Simulation summary

At the transition-state theory on ωB97M-V//r²SCAN+rVV10 level, the reaction O-VO(OiPr)2* → O-VHO(OiPr)* + Me2C=O (β-hydride elimination; following O-H* + VO(OiPr)3 → O-VO(OiPr)2* + iPrOH; the grafted V is bonded to one O of the surface) on low-cristobalite SiO2(101) with 4.9 single silanol groups per square nanometre (1.63 nm² surface cell) (remark: not checked against measurements; the products lie above the transition state) shows a lg(k/s⁻¹) at 100 °C of -10.7, a lg(k/s⁻¹) at 200 °C of -5.7, a lg(k/s⁻¹) at 300 °C of -2.4 and a lg(k/s⁻¹) at 400 °C of -0.1.